Computed values

P4/nmm ZrSiSe(001) on I4/mmm VNi3(001) / r²SCAN+rVV10 / work of separation: 2.12 J/m² / shortest distance across: 2.48 Å / contact potential: 0.242 eV